Compound & Symmetry & System & Method & Remark & Axial ¹⁸³W hyperfine coupling b (A∥ = a + 2b) [MHz] \\
\hline
ordered Hf0.5Zr0.5O2 & #7 & tungsten replacing hafnium adjacent to a zirconium vacancy defect, polar orthorhombic phase, Hf and Zr in alternate (001) planes, charge -3, spin 1/2, about C1 symmetry, nucleus: W with 7 O at 1.77 to 2.50 Å, part of the defect and with the most spin & PBEsol on HSE06 geometries & transition-metal guests' couplings missed their lab check; the orbital term is left out, and may be large; the isotropic part lacks core polarization & -31.7 \\